Simulation summary

We ran r2SCAN on defect chalcopyrite manganese selenogallate (spins up-up-down-down) and found that its magnetization M is 0.00 μB/atom.